Calculated properties

Formula & Space group & Case & Functional & Result \\
\hline
Mn4Sr7O15 & P2_1/c & - & r2SCAN+U shifted to the HSE06 gap & direct absorption edge (α = 1 μm⁻¹) 3.90 eV; calculated onset energy in excess of the band gap E_g 0.05 eV; direct absorption edge (α = 10 μm⁻¹) 4.09 eV; α_direct at λ = 589 nm 0.00 per μm; ideal solar cell efficiency η (thickness L = 0.5 μm, direct absorption) 0.1 % \\
Sn4PdRh3Sr2 & P-4m2 & Mössbauer signal from 119Sn nuclei & r²SCAN & mean IS (vs. CaSnO3 or SnO2) 1.75 mm/s \\
Pa2O4Se & R-3m & - & r²SCAN & protactinium electric field gradient (V_zz) 44.7 ×10²¹ V/m²; quadrupole asymmetry parameter for protactinium 0.00; selenium electric field gradient (V_zz) 5.49 ×10²¹ V/m²; quadrupole asymmetry parameter for selenium 0.00 \\
C8H11NO7 & P-1 & - & r2SCAN with spin–orbit coupling & spin-orbit-induced spin splitting in the valence band 0.00 meV; valence-band linear Rashba/Dresselhaus spin-splitting coefficient 0.00 eV Å; spin-orbit-induced spin splitting in the conduction band 0.00 meV; conduction-band spin-splitting constant α 0.00 eV Å \\